Simulation summary

When a superlattice of alternating (001) layers of perovskite SrTiO3 and SrZrO3 (2/2 period, free-standing, orthorhombic Pmc2_1, apc ≤ bpc) is calculated with DFT (LDA) (remark: not checked against measurements), the lattice constant a is 3.971 Å, the lattice constant b is 3.971 Å, the lattice constant c is 3.947 Å, the volume per formula unit is 62.24 Å³, the mean bond angle at the anions that join octahedra is 160.0 degrees and the largest deviation of a cell angle from 90° is 0.2 degrees.
We ran DFT (LDA) on layered hexagonal (held flat) GaN with In on 16.7% of the cation sites (clamped to the wurtzite phase's (0001) plane at +3% biaxial strain, one quasi-random Ga40In8N48 cell) (remark: not checked against measurements) and found that its lattice constant a is 3.307 Å and its lattice constant c is 4.832 Å.
We ran DFT (LDA) on polar orthorhombic (Pca21) ZrO2 with Ge on 6.25% of the cation sites and Ti on 6.25% of the cation sites (stress-free, one quasi-random Zr28Ge2Ti2O64 cell) (remark: not checked against measurements; the polar phase is strongly distorted) and found that its lattice constant a is 5.218 Å, its lattice constant b is 4.973 Å and its lattice constant c is 5.007 Å.
When anatase TiO2 co-doped with 1 B and 1 Ta on Ti sites per 16 formula units (lowest-energy config. found, stress σ = 0, s.g. P1, ideal anatase axes a ≤ b) is calculated with r2SCAN+rVV10 (remark: not checked against measurements), the lattice constant a is 3.786 Å, the lattice constant b is 3.787 Å, the lattice constant c is 9.491 Å, the volume per formula unit is 34.02 Å³ and the largest deviation of a cell angle from 90° is 0.8 degrees.
We ran DFT-r2SCAN on cadmium-doped ZnO, hexagonal BN-like polymorph with planarity enforced, 25% cation-site doping (Zn36Cd12O48 SQS supercell, one configuration, coherent with wurtzite (0001) at +2% biaxial strain) (remark: not checked against measurements) and found that its lattice constant a is 3.397 Å and its lattice constant c is 4.825 Å.
We ran DFT-r2SCAN on Mg/Zr co-substituted GaN in the layered hexagonal phase, kept flat, with cation-site fractions of 16.7% and 16.7%, respectively (Ga32Mg8Zr8N48 SQS supercell, one configuration, coherent with wurtzite (0001) at 0% biaxial strain) (remark: not checked against measurements) and found that its lattice constant a is 3.293 Å and its lattice constant c is 4.938 Å.
When Ruddlesden-Popper Sr5Ti4O13 with 1 Ca for Sr in 2 formula units (stress-free, space group P1, the ideal Ruddlesden-Popper cell's axes a ≤ b) is calculated with r2SCAN+rVV10 (remark: not checked against measurements), the lattice constant a is 3.890 Å, the lattice constant b is 3.894 Å, the lattice constant c is 35.661 Å, the volume per formula unit is 270.10 Å³, the mean bond angle at the anions that join octahedra is 174.4 degrees and the largest deviation of a cell angle from 90° is 0.1 degrees.
When rock salt ZnO with Se on 8.33% of the anion sites (no external stress, supercell composition Zn48O44Se4) is calculated with DFT-r2SCAN (remark: not checked against measurements), the lattice constant a is 4.431 Å.
When rock salt Al0.75Sc0.25N with As on 8.33% of the anion sites (zero external stress, random alloy modelled by one Al36Sc12N44As4 SQS) is calculated with DFT-PBEsol (remark: not checked against measurements), the lattice constant a is 4.326 Å.
We ran DFT-r2SCAN on barium metastannate [Pm-3m] (ideal cubic perovskite) and found that its lattice constant a is 4.133 Å. As measured, it has a = 4.1 Å (perovskite).
When zinc blende ZnO with Na on 25% of the cation sites and Sc on 25% of the cation sites (stress-free, one quasi-random Zn24Na12Sc12O48 cell) is calculated with DFT-r2SCAN (remark: not checked against measurements), the lattice constant a is 4.729 Å.
When Li/Si co-substituted GaN in the layered hexagonal phase, kept flat, with cation-site fractions of 4.17% and 8.33%, respectively (zero external stress, random alloy modelled by one Ga42Si4Li2N48 SQS) is calculated with r2SCAN+rVV10 (remark: not checked against measurements), the lattice constant a is 3.286 Å and the lattice constant c is 4.640 Å.
When zincblende ZnO with 8.33% of the anion sites occupied by S (no external stress, supercell composition Zn48O44S4) is calculated with r2SCAN+rVV10 (remark: not checked against measurements), the lattice constant a is 4.603 Å.
When layered hexagonal (held flat) AlN with Ga on 4.17% of the cation sites and Lu on 4.17% of the cation sites (stress-free, one quasi-random Al44Ga2Lu2N48 cell) is calculated with DFT-r2SCAN (remark: not checked against measurements), the lattice constant a is 3.321 Å and the lattice constant c is 4.198 Å.
When perovskite SrTiO3:Ca (4 Ca_Sr per 8 f.u.) (single quasirandom P1 structure, (111) thin film at a biaxial misfit strain of +2%, pseudocubic lattice parameters a ≤ b ≤ c) is calculated with DFT (LDA) (remark: not checked against measurements), the lattice constant a is 3.841 Å, the lattice constant b is 3.853 Å, the lattice constant c is 3.884 Å and the volume per formula unit is 57.45 Å³.
When rock salt Zn0.67Mg0.33O with Zr on 2.08% of the cation sites and compensating vacancies on 2.08% of the cation sites (stress-free, one quasi-random Zn30Mg16ZrO48 cell) is calculated with DFT (LDA) (remark: not checked against measurements), the lattice constant a is 4.205 Å.